First-principles data

[r2SCAN] zinc(II) oxide (ZnO), nearest-neighbor V_O–H_i pair, charge state +1 (remark: the H fills the vacancy): avg. Bader charge (3 Zn sites, 1.9 Å from defect center) = 1.20 e, net atomic charge from Bader analysis for one Zn atom 2.4 Å from the center of the defect = 1.22 e, avg. Bader charge (3 O sites, 3.1 Å from defect center) = -1.27 e, avg. Bader charge (6 O sites, 3.2 Å from defect center) = -1.27 e, net atomic charge from Bader analysis for one Zn atom 3.2 Å from the center of the defect = 1.27 e, avg. Bader charge (3 O sites, 3.3 Å from defect center) = -1.27 e
[r2SCAN] IGZO (InGaZnO4) (#10), In_Ga defect, Ga/Zn row ordering, q = 0: avg. Bader charge (4 Zn sites, 3.4 Å from defect center) = 1.32 e, net atomic charge from Bader analysis for one In atom 3.7 Å from the center of the defect = 1.94 e, avg. Bader charge (4 O sites, 4.0 Å from defect center) = -1.30 e, net atomic charge from Bader analysis for one O atom 4.1 Å from the center of the defect = -1.30 e